First-principles data

Task: estimate the r²SCAN result for Ag3In2Ga (Cmcm).
Answer: absolute value of eQV_zz/h at the gallium nucleus 27.7 MHz and highest nuclear quadrupole resonance frequency of gallium 14.1 MHz

Task: estimate the r²SCAN result for gadolinium nickel borocarbide (I4/mmm).
Answer: absolute value of eQV_zz/h at the nickel nucleus 10.6 MHz, highest nuclear quadrupole resonance frequency of nickel 5.30 MHz, principal EFG component V_zz at the B site -1.20 ×10²¹ V/m², asymmetry parameter η of the B EFG tensor 0.00, absolute value of eQV_zz/h at the boron nucleus 1.18 MHz and highest nuclear quadrupole resonance frequency of boron 0.589 MHz

Q: What does r²SCAN give for RuFeTaSc (P4mm)?
A: The absolute value of eQV_zz/h at the tantalum nucleus is 320 MHz, the highest nuclear quadrupole resonance frequency of tantalum is 68.6 MHz, the principal EFG component V_zz at the Fe site is 0.13 ×10²¹ V/m², the asymmetry parameter η of the Fe EFG tensor is 0.00, the principal EFG component V_zz at the Ru site is 1.35 ×10²¹ V/m² and the asymmetry parameter η of the Ru EFG tensor is 0.00.

Q: What does r²SCAN give for RuV3Ta2 (R-3m)?
A: The absolute value of eQV_zz/h at the vanadium nucleus is 1.51 MHz, the highest nuclear quadrupole resonance frequency of vanadium is 0.307 MHz, the principal EFG component V_zz at the Ru site is 0.86 ×10²¹ V/m², the asymmetry parameter η of the Ru EFG tensor is 0.00, the absolute value of eQV_zz/h at the ruthenium nucleus is 9.58 MHz and the highest nuclear quadrupole resonance frequency of ruthenium is 2.87 MHz.

Task: estimate the r²SCAN result for RuAg3O3F3 (R3).
Answer: absolute value of eQV_zz/h at the oxygen nucleus 3.59 MHz, highest nuclear quadrupole resonance frequency of oxygen 0.966 MHz, principal EFG component V_zz at the F site 9.12 ×10²¹ V/m² and asymmetry parameter η of the F EFG tensor 0.45

Task: estimate the r2SCAN+rVV10 result for γ-ammonium bromide.
Answer: absolute value of eQV_zz/h at the hydrogen nucleus 0.196 MHz, highest nuclear quadrupole resonance frequency of hydrogen 0.147 MHz, principal EFG component V_zz at the Br site -0.91 ×10²¹ V/m², asymmetry parameter η of the Br EFG tensor 0.00, absolute value of eQV_zz/h at the bromine nucleus 6.76 MHz and highest nuclear quadrupole resonance frequency of bromine 3.38 MHz

Q: What does r²SCAN give for LiMgRhO4 (Imma)?
A: The absolute value of eQV_zz/h at the magnesium nucleus is 2.71 MHz, the highest nuclear quadrupole resonance frequency of magnesium is 0.803 MHz, the principal EFG component V_zz at the Rh site is 5.52 ×10²¹ V/m² and the asymmetry parameter η of the Rh EFG tensor is 0.28.

Q: What does r²SCAN give for Zn6InGa8 (R-3)?
A: The absolute value of eQV_zz/h at the indium nucleus is 126 MHz and the highest nuclear quadrupole resonance frequency of indium is 21.0 MHz.

Q: What does r²SCAN give for ZnMgCa (Pnma)?
A: The absolute value of eQV_zz/h at the magnesium nucleus is 2.94 MHz, the highest nuclear quadrupole resonance frequency of magnesium is 0.862 MHz, the principal EFG component V_zz at the Zn site is 1.89 ×10²¹ V/m², the asymmetry parameter η of the Zn EFG tensor is 0.52, the absolute value of eQV_zz/h at the zinc nucleus is 5.59 MHz and the highest nuclear quadrupole resonance frequency of zinc is 1.60 MHz.

Q: What does r²SCAN give for Ga4LaCa (Immm)?
A: The absolute value of eQV_zz/h at the lanthanum nucleus is 15.7 MHz, the highest nuclear quadrupole resonance frequency of lanthanum is 3.35 MHz, the principal EFG component V_zz at the Ga site is 3.17 ×10²¹ V/m², the asymmetry parameter η of the Ga EFG tensor is 0.01, the absolute value of eQV_zz/h at the gallium nucleus is 13.1 MHz and the highest nuclear quadrupole resonance frequency of gallium is 6.54 MHz.

Task: estimate the r2SCAN+U result for ScCoCa2O6 (P21/c).
Answer: absolute value of eQV_zz/h at the cobalt nucleus 164 MHz, highest nuclear quadrupole resonance frequency of cobalt 34.4 MHz, principal EFG component V_zz at the Sc site -0.90 ×10²¹ V/m², asymmetry parameter η of the Sc EFG tensor 0.56, absolute value of eQV_zz/h at the scandium nucleus 4.81 MHz and highest nuclear quadrupole resonance frequency of scandium 0.998 MHz

Task: estimate the r2SCAN+rVV10 result for BiMoTi (Cmcm).
Answer: absolute value of eQV_zz/h at the molybdenum nucleus 2.40 MHz, highest nuclear quadrupole resonance frequency of molybdenum 0.719 MHz, principal EFG component V_zz at the Bi site -23.9 ×10²¹ V/m², asymmetry parameter η of the Bi EFG tensor 0.04, absolute value of eQV_zz/h at the bismuth nucleus 244 MHz and highest nuclear quadrupole resonance frequency of bismuth 40.7 MHz

Task: estimate the r²SCAN result for Ga2Co3Mn (Cmmm).
Answer: absolute value of eQV_zz/h at the gallium nucleus 4.18 MHz and highest nuclear quadrupole resonance frequency of gallium 2.10 MHz

Task: estimate the r²SCAN result for HfCuB (Cmcm).
Answer: absolute value of eQV_zz/h at the copper nucleus 7.36 MHz, highest nuclear quadrupole resonance frequency of copper 4.11 MHz, principal EFG component V_zz at the B site 0.34 ×10²¹ V/m², asymmetry parameter η of the B EFG tensor 0.40, absolute value of eQV_zz/h at the boron nucleus 0.332 MHz and highest nuclear quadrupole resonance frequency of boron 0.170 MHz

Task: estimate the r²SCAN result for HfZrBi (P4/nmm).
Answer: absolute value of eQV_zz/h at the zirconium nucleus 31.8 MHz, highest nuclear quadrupole resonance frequency of zirconium 9.54 MHz, principal EFG component V_zz at the Bi site -2.61 ×10²¹ V/m², asymmetry parameter η of the Bi EFG tensor 0.01, absolute value of eQV_zz/h at the bismuth nucleus 26.6 MHz and highest nuclear quadrupole resonance frequency of bismuth 4.43 MHz

Q: What does r²SCAN give for SrHAsO4·H2O (Pbca)?
A: The absolute value of eQV_zz/h at the arsenic nucleus is 78.9 MHz and the highest nuclear quadrupole resonance frequency of arsenic is 39.4 MHz.